Calculated properties

PBEsol ΔSCF on r2SCAN+rVV10 geometries gives a surface Ru atom (bonded to 6 Al and 4 Ru, and to Cl of the adsorbate; 0.1 Å above the adsorbate-free surface's top heavy atom; one of 3 alike) beside intact adsorbed MoOCl4 on bare RuAl(110) (coverage 1.00 per nm²) (remark: its lab check passed, but had no case like this; at best metastable, as a reacted form is lower) a ΔE_B(Ru 3d5/2) relative to the substrate line of 0.07 eV.